DFT results

one Cs atom on free-standing monolayer 1H-WSe2 with O in place of one Se of the upper face, where it lands from above / r2SCAN+rVV10 / QTAIM charge of Cs: 0.89 e / nearest-neighbour Cs–O distance: 2.79 angstrom / nearest-neighbour Cs–Se distance: 3.82 angstrom / nearest-neighbour Cs–W distance: 4.21 angstrom